Computed values

Q: What does r²SCAN give for the bcc Mo(110) / 7 atomic planes of N-terminated WC-type TaN(0001) / bcc Mo(110) junction (stacking listed from the bottom, 15:14:15 coincidence supercell, up to 0.9% strain, close-packed rows aligned) (remark: an idealized interface)?
A: The interface spacing between the bottom Mo and TaN is 1.42 angstrom, the d_min(Mo-N) between the bottom Mo and the TaN is 2.13 angstrom and the d_min(Mo-Ta) between the bottom Mo and the TaN is 2.82 angstrom.

Task: estimate the r²SCAN result for a Ga atom (bonded to 4 O; 3.80 Å from the defect) at an O vacancy (charge 0; the missing O was bonded to 2 Ga and 1 Zn; nearest metals Zn at 1.5 Å, Ga at 1.5 Å, Ga at 2.6 Å, In at 3.3 Å and In at 3.8 Å) in InGaZnO4 (amorphous, low density, 5.24 g/cm³) (remark: not checked against measurements; a learned potential made the glass; includes a lasting rearrangement of the glass; with the core hole its sign may differ).
Answer: Ga 1s XPS binding energy shift (initial-state approximation) referenced to the mean of all Ga sites in the defect-free film -0.16 eV and defect-induced initial-state shift in the Ga 1s binding energy of the same atom -0.42 eV

Q: What does r2SCAN+rVV10 give for MoOCl4 adsorbed on silanol-terminated α-quartz SiO2(0001), 9.7 geminal Si–OH nm⁻² (undissociated, 0.70 molecules/nm²)?
A: The net Bader charge of the adsorbate is -0.01 e and the ΔE_vac on adsorption is 0.16 eV.

Q: What does HSE06 (partly with r2SCAN force constants) + T-matrix and Boltzmann transport give for Li_Ga in GaAs (-2 charge state, 1 × 10²⁰ defects per cm³, excluding phonon scattering by free carriers) (remark: the same calculation in r2SCAN missed its lab check on dopants that give free carriers; the change in the bonds probably reaches beyond the atoms calculated; from a small supercell, whose images affect the defect strongly)?
A: The mean phonon-defect scattering rate at 0.5 THz (mass perturbation only) is 0.0082 ns⁻¹, the mean phonon-defect scattering rate at 1 THz (mass perturbation only) is 0.14 ns⁻¹, the mean phonon-defect scattering rate at 1.5 THz (mass perturbation only) is 0.84 ns⁻¹, the mean phonon-defect scattering rate at 2 THz (mass perturbation only) is 4.4 ns⁻¹, the mean phonon-defect scattering rate at 3 THz (mass perturbation only) is 39 ns⁻¹ and the mean phonon-defect scattering rate at 4 THz (mass perturbation only) is 20 ns⁻¹.

Task: estimate the HSE06-D3(BJ)//r2SCAN+rVV10 result for the reaction O-H* + Hf(MeCp)2Me(OMe) → O-Hf(MeCp)2Me* + MeOH (Hf(MeCp)2Me(OMe) = methoxo(methyl)bis(methylcyclopentadienyl)hafnium) at a full inhibitor layer of butanethiol (bound by BuSH + OH* → C4H9S* + H2O; 3.3 per nm²) on amorphous HfO2 surface with an OH density of 6.7 nm⁻² (1.19 nm² of surface per supercell) (remark: not checked against measurements; a surface atom is drawn up, over an unknown barrier; one patch of a glass that a learned potential made; other bonds change too; the separated products may be too high).
Answer: overall energy change of reaction from isolated reactants to isolated products 0.37 eV

Q: What does a mean-field microkinetic model on optB88-vdW//rev-vdW-DF2 (worse than guessing on published processes) give for the Ti(CH3)Cl3/Al(CH3)3/H2 thermal ALD process for TiAl on Al-terminated γ-TiAl(110) (doses: 10 Pa for 2 s then 100 Pa for 10 s then 100 Pa for 10 s, with 5 s purges) (remark: this model missed its lab check; growth from the precursor alone may be false; the model has no sink for the precursor's carbon, so any that stays limits growth; saturation is unsure, as dense layers rebuild the surface; no growth of TiAl, with solid C favoured; that may be false, as this functional puts deposition too far uphill; the precursor alone deposits more if its residues can form a compound)?
A: The net Al deposition per ALD cycle at 400 °C is 0.00 atoms/nm² and the net Ti deposition per ALD cycle at 400 °C is 0.00 atoms/nm².

Task: estimate the optB88-vdW//rev-vdW-DF2 result for the reaction C2H4* → 2 CH2* on Ni-terminated δ-Ni2Si(100) (axes b < a < c) (remark: not checked against measurements).
Answer: surface reaction energy ΔE, each adsorbate in its own cell 1.03 eV

Task: estimate the RPBE//rev-vdW-DF2 result for Si-precovered Mo(110) (10.7 Si per nm²) with adsorbed MoF6 (slab area 1.12 × 10⁻¹⁴ cm² per cell) (remark: the same calculation in rev-vdW-DF2 missed its lab check on clean surfaces; the surface itself rearranges).
Answer: energy of adsorption (negative = exothermic) -1.24 eV and change in adsorption energy relative to the clean surface (positive = weaker binding) 0.22 eV

Q: What does (RPA+rSE)@PBEsol//r2SCAN+rVV10 give for the reaction HCl(g) → HCl(surface, split or whole) on initially clean bixbyite In2O3(111) after adsorption of 1.7 HCl/nm² (periodic surface cell, 1.78 nm² in area) (remark: not checked against measurements)?
A: The avg. reaction energy, zero to current coverage is -2.36 eV.

Task: estimate the rev-vdW-DF2 result for CH3OH(ads) on Al3Ta(110) with Al termination (remark: this method missed its lab check).
Answer: energy of adsorption (negative = exothermic) -0.74 eV and formation energy taking CH4(g), H2O(g) and H2(g) as reference states 0.43 eV

Q: What does r2SCAN+rVV10 give for a 2-atom Cu cluster on graphene (lowest form found, unreacted with the surface) (remark: this method missed its lab check)?
A: The −E_form per atom of the adsorbed cluster, relative to isolated adatoms (positive = stable) is 1.04 eV, the energy to remove one atom from the cluster as an isolated adatom is 2.07 eV, the formation energy per atom relative to the bulk metal is 2.48 eV and the Eb/n relative to isolated gas-phase atoms (positive = bound) is 1.66 eV.

Task: estimate the B2GP-PLYP-D3(BJ)//ωB97X-D3(BJ) result for the gas-phase dissociative electron attachment e⁻ + ZnCl(OMe) → Zn(OMe)⁻ + Cl (remark: not checked against measurements).
Answer: thermochemical threshold at 0 K 2.78 eV

Q: What does scalar-relativistic PBE0 give for a free pair of neutral potassium and rubidium atoms (pair energy minus the sum of the isolated-atom energies, lowest state found) (remark: not checked against measurements)?
A: The V(r = 2 Å) is 5.526 eV, the V(r = 2.2 Å) is 2.979 eV, the V(r = 2.4 Å) is 1.632 eV, the V(r = 2.6 Å) is 0.881 eV, the V(r = 2.8 Å) is 0.420 eV and the V(r = 3 Å) is 0.109 eV.

Task: estimate the r2SCAN+rVV10 result for the etch step CH3F(g) → CH3 (on 1 O) + F (on 2 Zn) (CH3F breaking its C-F bond) on pristine (10-10) facet of hexagonal wurtzite ZnO (simulation box with 1.34 nm² in-plane area) (remark: not checked against measurements).
Answer: barrier height ΔE‡ above the adsorbed pre-reaction complex 1.80 eV, E(TS) − E(separated reactants) 1.18 eV and backward activation energy Ea,b 2.77 eV

Q: What does LDA give for ZrO2 (Pca2₁) doped with Sn at 6.25% of the cation sublattice (zero stress, one Zr30Sn2O64 special quasirandom structure (SQS))?
A: The average clamped static dielectric constant is 24.3, the long-axis (a) static dielectric constant, strain-clamped is 20.8, the clamped static relative permittivity along b is 26.2 and the clamped static relative permittivity along the polar axis c is 25.9.

Q: What does RPA+rSE@PBEsol//r2SCAN+rVV10 give for PH3 adsorption on Si(100)-2×1 with a single Cl on each atom of every dimer (undissociated, 0.85 molecules/nm²) (remark: not checked against measurements)?
A: The adsorption energy, defined as E(adsorbate/surface) − E(surface) − E(free adsorbate) is -0.15 eV.

Task: estimate the r2SCAN+rVV10 result for the reaction [C4H11O3Si]* + Mo(CO)6 → [C4H11O3Si]Mo(CO)5* + CO at a full inhibitor layer of butyltrihydroxysilane (bound by Si(nBu)(OH)3 + NH2* → SiC4H11O3* + NH3; 3.4 per nm²) on amorphous Si3N4 with 4.3 NH2 and 4.3 NH per nm² (1.16 nm² cell) (remark: not checked against measurements; from a constrained structure, not a true saddle; its edge-sharing tetrahedra may be unusually reactive; one patch of a glass that a learned potential made; the slab has a lower form).
Answer: apparent barrier (transition state vs. separated reactants) 1.19 eV and barrier height measured from the adsorbed state 1.68 eV

Task: estimate the r2SCAN-D4/SMD//B3LYP-D4 result for the aqueous-phase reaction between Si(OH)3(OCH2CH3) and H2O forming CH3CH2OH and Si(OH)4 (1 M undissociated species in pure water, implicit solvent only) (remark: checked against only a few measurements).
Answer: Gibbs free energy of reaction at 25 °C -10.3 kJ mol⁻¹

Q: What does transition-state theory on r2SCAN+rVV10 give for the etch step *AlF + *F → AlF2(g) (the Al is an adatom, and takes F from the terrace) on RuAl(110) bearing 1.0 F per nm² on the terrace (periodic surface cell, 1.00 nm² in area) (remark: not checked against measurements; r2SCAN+rVV10's magnetism here may be an artefact; the products lie above the transition state)?
A: The log10(k/s⁻¹) for barrier crossing at 25 °C is 11.5 and the log10(k/s⁻¹) for barrier crossing at 250 °C is 12.1.

Task: estimate the r²SCAN result for Cl_i in CuAl (C2/m) (beta = 125°) (remark: not checked against measurements; a host atom left its site as it relaxed).
Answer: formation energy relative to the most stable Cl site in the extreme Cu-rich limit, where a native defect has zero formation energy 0.85 eV, formation energy relative to the most stable Cl site in the extreme Al-rich limit, where a native defect has zero formation energy 1.01 eV and formation energy relative to the most stable Cl site, at the midpoint of the chemical potential range 0.78 eV

Q: What does ωB97M-V//ωB97X-D3(BJ) give for gaseous Ni(O)H⁺ (triplet, rearranged, cation of: hydridooxonickel) (remark: the singlet is spin-contaminated, so the true gap is probably about twice this)?
A: The ΔE_elec(singlet − triplet) is 0.50 eV.

Task: estimate the r2SCAN+rVV10 result for vacancy-compensated Ga-doped Hf0.5Zr0.5O2 in the antipolar Pbca structure, 6.25% Ga on cation sites, 1.56% V_O on O sites (epitaxially strained to the (111) plane of the polar phase at +1% biaxial strain, in its own lowest-energy orientation, single Hf15Zr15Ga2O63 SQS) (remark: not checked against measurements).
Answer: relative energy with respect to the ferroelectric Pca2_1 film -1.6 meV per formula unit

Task: estimate the r2SCAN+rVV10 with HSE06 band edges result for W_i in rhombohedral MoS2 (remark: a lower state may be missing).
Answer: zero-phonon energy for electron capture at a centre of charge +2 0.85 eV, relaxation energy for electron capture in charge state +2 0.06 eV and emission bandwidth at room temperature for electron capture by a center of charge +2 0.13 eV

Q: What does LAK on r2SCAN geometries give for the 4H polytype of SiC (P6₃mc) with gallium substituted for 6.25% of its silicon atoms (3.0×10²¹ dopants per cm³) (r2SCAN cell dimensions of the dopant-free crystal, periodic neutral dopants, h site 4-fold coordinated by C, local point group 3m, spin-orbit effects excluded) (remark: not checked against measurements; another form is close in energy, and other methods may prefer it; its carriers are neither clearly free nor bound)?
A: The band velocity relative to the undoped band's (corrected for the array's band folding, valence band, at the level that one hole per dopant would reach) is 0.87, the unfolded valence-band spectral weight retained at the filling level for one hole per dopant atom is 56 %, the share of the band on Ga (valence band, at the level that one hole per dopant would reach) is 14 % and the share of the band on the replaced atom before doping (valence band, at the level that one hole per dopant would reach) is 1.8 %.